Simulation summary

Si substituting for Co at the coincidence interface of B20 CoSi(001) with Ru(0001), one antisite atom per 0.96 nm², matched at 5:15 surface cells, rotated by 11.6°, Ru strained by 2.5% and -1.4% | GGA-PBEsol (remark: the same calculation in r2SCAN missed its lab check; an idealized interface, with no sites tried inside the Ru; the interface was relaxed in a higher electronic state; the conductor would break within itself first) | change in work of separation per antisite atom (Rice–Wang), antisite on the Ru fracture surface, negative for embrittlement: -0.61 eV
the gas-phase abstraction HfCl4 + H → HfCl3 + HCl | r²SCAN-D4//ωB97X-D3(BJ) (remark: the same calculation in ωB97M-V missed its lab check on transition metals' reaction enthalpies; strong spin-orbit coupling is left out) | heat of reaction ΔH at 298 K: 71.6 kJ/mol
amorphous In-Ga-Zn oxide (In:Ga:Zn = 2:1:1), O atom (bonded to 2 In, 1 Ga and 1 Zn; to 3 In and 1 Ga without the defect; 2.82 Å from the defect) at an O vacancy holding one H (charge +1; as H on metal; the missing O was bonded to 1 In, 1 Ga and 1 Zn; nearest metals Zn at 1.7 Å, In at 2.1 Å, Ga at 2.5 Å, Ga at 3.0 Å and Zn at 3.6 Å) | r²SCAN (remark: such values missed their lab check; a learned potential made the glass; includes a lasting rearrangement of the glass) | C_Q(¹⁷O): -2.16 MHz | quadrupole asymmetry parameter η: 0.54
Al2O3/Si(001) stack, interface 2, the lower (001) face of Si against Al2O3 | HISS (remark: one small model of the interface; the same calculation in HSE06 missed its lab check) | valence band offset, E_VBM(Si) − E_VBM(a-Al2O3): 3.88 eV | height of the amorphous Al2O3 conduction band edge above that of Si: 1.22 eV
Cu2O(100) with 5.6 bridging OH/nm² (model of native copper oxide), reaction Ru(tmm)(CO)3 → Ru(tmm)(CO)2* + CO (Ru(tmm)(CO)3 = tricarbonyl(trimethylenemethane)ruthenium) at a full inhibitor layer of acetic acid (bound by AcOH + OH* → C2H3O2* + H2O; 5.6 per nm²), less one molecule per cell,, supercell area 1.43 nm², p_gas = 10 Pa | transition-state theory on HSE06-D3(BJ)//r²SCAN+rVV10 (remark: not checked against measurements; with estimated vibrations) | decadic logarithm of the rate coefficient in s⁻¹ for reaction out of the adsorbed state at 250 °C: -15.1
aqueous reaction Si(OH)2NH(SiH2NH)3 (ring cluster model of silicon nitride) + HF2⁻ with Si–N cleavage at Si(OH)2-NH, microsolvated by 3 extra waters, 1 mol/L etchant, associative route | PBE0-D3(BJ)/SMD//B3LYP-D4 (remark: this method missed its lab check) | ΔG of the reactant complex vs. separated reactants (25 °C): 11.8 kJ/mol | Gibbs free energy of the first transition state (Si-F bond formation) relative to the separated reactants at 25 °C: 49.2 kJ/mol | ΔG for forming the first intermediate, an adduct, from the separate reactants at 25 °C: 35.7 kJ/mol | Gibbs free energy of TS2 (2 H transfers) relative to the separated reactants at 25 °C: 55.0 kJ/mol | free energy of intermediate 2 (an adduct) with respect to the isolated reactants at 25 °C: 20.2 kJ/mol | relative Gibbs energy of intermediate 3 (adduct, 25 °C, separated reactants = 0): 26.1 kJ/mol
InGaZnO4 (amorphous), O atom (bonded to 1 In, 1 Ga and 2 Zn; to 1 In, 1 Ga and 1 Zn without the defect; 3.44 Å from the defect) at an O vacancy (charge 0; the missing O was bonded to 3 In and 1 Zn; nearest metals Zn at 1.6 Å, In at 2.0 Å, In at 2.3 Å, In at 2.5 Å and Zn at 3.0 Å) | LAK on r²SCAN geometries (remark: such values missed their lab check; a learned potential made the glass) | C_Q(¹⁷O): 3.04 MHz
SiF2I(a) → SiFI(a) + F(a) step on the C49-TiSi2(021) slab terminated by Si (bulk cell with a < c < b) | harmonic transition-state theory on r²SCAN+rVV10//rev-vdW-DF2 (remark: the same calculation in rev-vdW-DF2 missed its lab check on barriers; a pose with a barely broken bond is lower) | log₁₀ of the forward rate constant k_f (s⁻¹) at 200 °C: 4.3 | log₁₀ of the forward rate constant k_f (s⁻¹) at 300 °C: 5.8 | log₁₀ of the forward rate constant k_f (s⁻¹) at 400 °C: 6.8
amorphous indium-gallium oxide (1:1 In:Ga), O atom (neighbours Ga at 1.81 Å (which has 4 O), In at 2.11 Å (5 O), In at 2.16 Å (5 O); 2.61 Å from the defect) at an O vacancy holding one H (charge +1; as H on metal; the missing O was bonded to 1 In and 3 Ga; nearest metals Ga at 1.8 Å, In at 2.0 Å, Ga at 2.5 Å, Ga at 2.7 Å and Ga at 3.0 Å) | HSE06 on r²SCAN geometries (remark: such values missed their lab check; a learned potential made the glass) | C_Q(¹⁷O): 6.10 MHz | quadrupole asymmetry parameter η: 0.66
otherwise H-covered Ge(001)-2×1, reaction Cl* + H* → HCl(g) (recombinative desorption) with one atom from each of two neighbouring top atoms that aren't dimerised (GeH-Cl and SnH-H), 2.56 nm² cell | RPBE//r²SCAN+rVV10 (remark: r2SCAN+rVV10 missed its lab check on barriers; a lower path may exist) | forward activation energy: 1.32 eV | reverse barrier height with respect to the products in their adsorbed state: 1.41 eV
single Mo interstitial in the interior of a freestanding, 2% biaxially tensile-strained 2H-MoS2 monolayer | rev-vdW-DF2 (remark: not checked against measurements) | binding energy of the free neutral atom to the sheet (positive if bound): 3.18 eV
amorphous In-Ga-Zn-O (In:Ga:Zn = 2:3:1), O atom (bonded to 3 Ga at 1.80 to 1.94 Å), defect-free, melt-quenched sample 2 | HSE06 on r²SCAN geometries (remark: such values missed their lab check; a learned potential made the glass) | C_Q(¹⁷O): 5.35 MHz
amorphous In-Ga-Zn oxide (In:Ga:Zn = 4:2:3), Ga atom (bonded to 4 O; 3.08 Å from the defect) at interstitial H (charge +1; as a hydroxyl; nearest metals Zn at 2.3 Å, Zn at 2.4 Å, In at 2.7 Å, In at 2.8 Å and Ga at 2.9 Å) | HSE06 on r²SCAN geometries (remark: such values missed their lab check; a learned potential made the glass; the structure isn't a minimum in HSE06; includes a lasting rearrangement of the glass; the sign means little, as η is near 1) | ⁷¹Ga NMR quadrupolar coupling parameter C_Q: -20.7 MHz
aqueous-phase reaction in which HO2⁻ oxidizes the Ge-Ge bond of the germanium model cluster GeH2(OH)-GeH3, +3 explicit H2O, 1 M etchant, 1-step oxidation | PBE0-D3(BJ)/SMD//B3LYP-D4 (remark: this method missed its lab check; the change with temperature is unreliable; ωB97M-V's barriers for Ge and SiGe are far above those from measured etch rates) | log10 of the reaction rate per bond in 1/s from the Eyring equation at 80 °C with 1 M etchant: 0.8
CH3OH* dissociation to CH3O* + H* on Si-terminated PtSi(011) (cell axes ordered b < a < c) | rev-vdW-DF2 | O-H separation at the saddle point for the dissociating bond: 1.27 angstrom | rigid-slab imaginary frequency at the first-order saddle point, given as a positive number: 1157 cm⁻¹ | q_ads(TS), net Bader charge: -0.31 e | ZPE difference between transition state and initial state: -0.17 eV
Ru2Al3 (I4/mmm), randomly placed interstitial O atoms, 6.0 per 100 lattice sites | GGA-PBEsol (remark: a cell changed shape, which a film might not allow) | density: 6.78 g/cc | volumetric strain with respect to the ideal crystal with an equal number of sites (error bar of at least 0.5 percentage points): 4.6 %
amorphous In-Ga-Zn-O (In:Ga:Zn = 10:1:1), In atom (bonded to 4 O at 2.03 to 2.10 Å), defect-free, melt-quenched sample 3 | r²SCAN with semicore states (remark: such values missed their lab check, which had only other elements; a learned potential made the glass) | ¹¹⁵In quadrupolar coupling constant C_Q: 116 MHz
O interstitial in a stack of monoclinic HfO2(010) between two TiN(001) electrodes with 7.5 more O per nm², defect density = 9.4×10¹³ cm⁻², located in the electrode's outer plane at interface 2 | LAK (remark: one site in one model; the defect moves or rebonds away from this site; includes a wider rearrangement of the stack; only its sign was checked against measurements) | change in the barrier to electrons at the gate electrode (positive when the effective work function goes up): -0.01 eV
gas-phase ion-pair formation e⁻ + SiH2Ph → SiHPh⁺ + H⁻ + e⁻ | r²SCAN-D4//ωB97X-D3(BJ) (remark: not checked against measurements) | thermochemical threshold at 0 K: 9.95 eV
bare RuAl(110), surface Ru atom (bonded to H, 6 Al and 4 Ru; level with the adsorbate-free surface's top heavy atom; one of 2 alike) beside reacted HF (split into F (on Al and Ru) and H (on Ru)), coverage 1.00 per nm² | r²SCAN ΔSCF on r²SCAN+rVV10 geometries (remark: its lab check passed, but had no case like this; other products may be lower) | Ru 3d5/2 BE shift from the substrate signal: -0.04 eV | initial-state Ru 3d5/2 chemical shift referenced to the substrate signal: 0.05 eV | core-hole screening contribution to the Ru 3d5/2 BE shift relative to the substrate signal: -0.09 eV
reaction Co(iPr-dad)2(g) + 37/2 AlH(CH3)2(g) → CoAl(s) + 35/2 AlH2(CH3)(g) + 21/2 CH3CCH(g) + 4 HCN(g) + 14 H2(g), iPr-dad: 1,4-diisopropyl-1,4-diazabutadiene | rev-vdW-DF2 (remark: this method missed its lab check, putting depositions too far uphill) | reaction energy (electronic): 40.96 eV | free energy of reaction, ΔG_r, at 200 °C and a partial pressure of 1 bar for each gas: 19.01 eV | free energy of reaction, ΔG_r, at 300 °C and a partial pressure of 1 bar for each gas: 15.45 eV | free energy of reaction, ΔG_r, at 400 °C and a partial pressure of 1 bar for each gas: 11.93 eV
isolated system of one neutral zinc atom and one neutral ruthenium atom, energies in the center-of-mass system, collision at zero impact parameter, lowest state found | scalar-relativistic LDA (remark: not checked against measurements) | classical turning point at 1 eV: 1.833 angstrom | classical turning point at 3 eV: 1.725 angstrom | classical turning point at 10 eV: 1.540 angstrom | classical turning point at 30 eV: 1.314 angstrom | classical turning point at 100 eV: 1.057 angstrom | classical turning point at 300 eV: 0.827 angstrom
amorphous In-Ga-Zn-O (In:Ga:Zn = 3:1:2), In atom (with a share of the trapped electrons; neighbours O at 2.08, 2.16, 2.17 and 2.57 Å; nearest metal Zn at 3.14 Å; 3.02 Å from the defect) at interstitial H (charge -1; as a hydroxyl; nearest metals Zn at 2.5 Å, Ga at 2.9 Å, In at 2.9 Å, Ga at 2.9 Å and In at 3.0 Å) | r²SCAN ΔSCF (remark: not checked against measurements; a learned potential made the glass; it may ionize in a larger cell; metals trap two of the electrons, and in HSE06 such forms are almost never as stable as charge +1; without the cell's charged background, about 0.2 eV higher per unit of positive charge) | core-electron binding energy shift ΔCEBE of In 3d from the In mean in the defect-free film: -0.90 eV
gas-phase dissociative electron attachment e⁻ + InH(OtBu) → In(OtBu)⁻ + H | r²SCAN-D4//ωB97X-D3(BJ) (remark: not checked against measurements) | thermochemical threshold at 0 K: 0.73 eV
SiMe3F adsorbed on amorphous HfO2 with 6.7 OH per nm², non-dissociative adsorption, θ = 0.84 nm⁻² | r²SCAN+rVV10 (remark: one small patch, and a learned potential made the glass) | Bader charge on the adsorbate (net, positive for electron loss): 0.00 e | adsorption-induced vacuum level shift: -0.45 eV
surface reaction Ta(CH3)3Cl2(a) → Ta(CH2)(CH3)2Cl2(a) + H(a) on the N termination of ε-TaN(10-11) | RPBE//rev-vdW-DF2 (remark: it probably has a faster way to split) | E_a from the adsorbed reactant: 0.41 eV | transition-state energy referenced to the vapor-phase reactant: -1.13 eV
Si(100)-(2×1):Cl with one Cl per dimer atom, etch step Cl2(g) → Cl (on the site's neighbour Si) + Cl (on the site's own Si), with the surface's Si-Si (the named bond) parted (the first reaction of Cl2 near the Si-Si dimer bond of (*O)(*Si)(*SiCl)SiCl; O inserted in one of its back bonds), 1.18 nm² surface cell | r²SCAN+rVV10 (remark: so low a frequency is only rough) | TS imaginary frequency (lower bound): 102 cm⁻¹
amorphous AlN, reaction Al-N + H2 → Al-H + H-N of one molecule with one Al-N bond, at one 1.97 Å bond picked as typical, with the attacked Al bonded to 4 N, and the leaving N to 4 Al at angles of 89°, 107° and 112° to the bond | r²SCAN+rVV10 (remark: this method missed its lab check on reaction energies; a learned potential made the glass; other bonds change too; the search is unsure in glasses with a metal) | Gibbs free energy of reaction at 25 °C with each gas at 1 bar: 1.51 eV | Gibbs free energy of reaction at 400 °C with each gas at 1 bar: 2.03 eV | Gibbs free energy of reaction at 900 °C with each gas at 1 bar: 2.73 eV
monoclinic (P21/c) HfO2 with Nb on 6.25% of the cation sites and N on 3.12% of the anion sites, stress-free, one quasi-random Hf30Nb2O62N2 cell | r²SCAN (remark: not checked against measurements) | orientationally averaged ε_∞: 4.76
reaction MoF6(g) + 7 SiH2Cl2(g) → MoSi2(s) + 7/2 SiCl4(g) + 3/2 SiF4(g) + 7 H2(g) | ωB97M(2) with measured sublimation enthalpies and rev-vdW-DF2's formation energy of the solid (remark: the same calculation in ωB97M-V missed its lab check) | 298 K reaction enthalpy: -10.02 eV
gaseous CuCl, name: copper monochloride | ωB97M-V//ωB97X-D3(BJ) | proportion of Cl 3p character in the vertically ionised molecular orbital: 73 % | proportion of Cu 3d character in the vertically ionised molecular orbital: 26 % | root-mean-square (RMS) radius of the orbital from which the electron is removed in vertical ionization: 1.4 angstrom
clean Mo(110) surface, C atom (bonded to 3 C, and to Mo of the surface) of intact adsorbed benzaldehyde, adsorbed at a surface density of 0.89 × 10¹⁴ per cm² | r²SCAN on r²SCAN+rVV10 geometries | ground-state Bader charge of C: -0.15 e | atoms-in-molecules (AIM) charge on C with the core vacancy present and its charge counted: -1.25 e | increase in the adsorbate's Bader electron population with the core hole (an overestimate of the charge transfer): 0.89